Calculated properties

CoB [Pnma, No. 62], iron-on-cobalt substitution (Fe_Co), 1 of 16 replaced; PET-OMat-S (machine-learned potential); substitution energy 0.11 eV
MoReS2Te2 [P3m1, No. 156], antimony-on-tellurium substitution (Sb_Te) (next to 3 Re), 1 of 8 replaced; rSCAN (remark: doubtful: it includes the strain energy of another functional's geometry); substitution energy -0.39 eV
Nb2Hf2CN3 [Pm, No. 6], lead-on-niobium substitution (Pb_Nb) (next to 2 C and 4 N), 1 of 8 replaced; PBEsol; substitution energy 6.71 eV
C15 Ir2Y, silver-on-iridium substitution (Ag_Ir), 1 of 16 replaced; LDA (remark: doubtful: it includes the strain energy of another functional's geometry); substitution energy 1.08 eV
AlGa2As3 [Imm2, No. 44], tin-on-arsenic substitution (Sn_As) (next to 1 Al and 3 Ga), +0.75% (001) epitaxial strain, dopant fraction 1/15; PBE (remark: doubtful: it includes the strain energy of another functional's geometry); substitution energy 1.80 eV
Ni2Ir3RuSi3 [P3m1, No. 156], silver-on-iridium substitution (Ag_Ir) (next to 3 Ni, 1 Ru and 6 Si), 1 of 12 replaced; PBEsol; substitution energy 1.58 eV
HgCuBa2S4 [P4/mmm, No. 123], selenium-on-sulfur substitution (Se_S) (5-fold site), 1 of 16 replaced; MACE-MPA-0 (machine-learned potential); substitution energy -0.08 eV
AuSb2 [Pa-3, No. 205], gallium-on-gold substitution (Ga_Au), 1 of 8 replaced; PBEsol; substitution energy 0.43 eV
In4P2AsSb [P-42m, No. 111], silicon-on-antimony substitution (Si_Sb), 1 of 4 replaced; PET-OMat-S (machine-learned potential); substitution energy 0.87 eV
PtRhW6 [P4/mmm, No. 123], gallium-on-platinum substitution (Ga_Pt), 1 of 4 replaced; MACE-MPA-0 (machine-learned potential); substitution energy 0.63 eV
Zr2CSn MAX phase, silicon-on-carbon substitution (Si_C), 1 of 8 replaced; PW91 (remark: doubtful: it includes the strain energy of another functional's geometry); substitution energy 2.15 eV
SnSi5Ge6 [P3m1, No. 156], gallium-on-silicon substitution (Ga_Si) (site 3 of 5), 1 of 15 replaced; PBE; substitution energy -0.18 eV
PtSn3Se8 [P2/m, No. 10], gallium-on-tin substitution (Ga_Sn) (site 3 of 3), 1 of 6 replaced; PET-OMat-S (machine-learned potential) (remark: doubtful: it includes the strain energy of another functional's geometry); substitution energy 0.37 eV
InGaAsSb [R3m], Ge substituting for Ga, 1 in 7; PET-MAD-S 1.6 (machine-learned potential); substitution energy 1.11 eV
Ge2Si [P3m1, No. 156], arsenic-on-silicon substitution (As_Si) (site 1 of 2), +4.5% equibiaxial strain in (0001) ∥ cubic {111}, replacing 1 in every 8; PW91 (remark: doubtful: it includes the strain energy of another functional's geometry); substitution energy 0.17 eV
ZnBeS2 [P3m1, No. 156], chlorine-on-sulfur substitution (Cl_S) (next to 3 Be and 1 Zn), -3% (0001) epitaxial strain, dopant fraction 1/18; PET-OMat-S (machine-learned potential); substitution energy 0.87 eV
Os2CsO6 [I4_1/amd, No. 141], hydrogen-on-oxygen substitution (H_O), 1 of 24 replaced; r2SCAN; substitution energy 2.34 eV
chalcopyrite GaCuTe2, selenium-on-tellurium substitution (Se_Te), 1 of 16 replaced; r2SCAN; substitution energy -0.31 eV
InAlAsSb [R3m], Ga substituting for In, 1 in 7; PBE; substitution energy -0.04 eV
Al4C3 [C2/m, No. 12], germanium-on-aluminum substitution (Ge_Al) (site 1 of 2), +1.2% (11-20) epitaxial strain, dopant fraction 1/16; PET-MAD-S 1.6 (machine-learned potential); substitution energy 1.50 eV
Ga3Pt5 [Cmmm, No. 65], zinc-on-gallium substitution (Zn_Ga) (next to 2 Ga and 10 Pt), 1 of 12 replaced; r2SCAN; substitution energy -0.18 eV
ZnCd4MgS6 [P3m1, No. 156], mercury-on-cadmium substitution (Hg_Cd) (site 3 of 4), 1 of 16 replaced; PBEsol; substitution energy 0.93 eV
WGeSi [I4mm, No. 107], bismuth-on-germanium substitution (Bi_Ge), 1 of 9 replaced; PBEsol; substitution energy 3.06 eV
Cd3ZnSe4 [P-43m], Ag substituting for Zn, 1 in 4; PBEsol; substitution energy 1.81 eV
ZrHfH4 [Imma, No. 74], tantalum-on-zirconium substitution (Ta_Zr) (site 2 of 2), 1 of 4 replaced; MACE-MPA-0 (machine-learned potential) (remark: doubtful: it relaxed to a cell whose proportions differ from the given one's by over 8%); substitution energy 1.51 eV
SnGe7 [R3m, No. 160], bismuth-on-tin substitution (Bi_Sn), 1 of 4 replaced; PBEsol; substitution energy 0.85 eV
Ga2In2SSe3 [P3m1, No. 156], germanium-on-gallium substitution (Ge_Ga) (site 2 of 2), 1 of 8 replaced; SevenNet-l3i5+D3(BJ) (machine-learned potential); substitution energy 0.77 eV
molybdenite (MoS2) [P6_3/mmc, No. 194], bismuth-on-molybdenum substitution (Bi_Mo), 1 of 8 replaced; PBEsol (remark: doubtful: it includes the strain energy of another functional's geometry); substitution energy 7.13 eV
Ga2InN3 [Cm, No. 8], aluminum-on-indium substitution (Al_In) (site 1 of 2), 1 of 4 replaced; PET-OMat-S (machine-learned potential); substitution energy -2.92 eV
Pt4SSe7 [Pm, No. 6], iron-on-platinum substitution (Fe_Pt) (site 3 of 3), 1 of 8 replaced; rev-vdW-DF2; substitution energy 0.24 eV
Cd6S5Se [Cm, No. 8], indium-on-cadmium substitution (In_Cd) (site 1 of 6), 1 of 18 replaced; PBEsol; substitution energy 0.78 eV
Ba2ZnGe2O7 [P-421m], Ga substituting for Ge, 1 in 4; r2SCAN; substitution energy 2.18 eV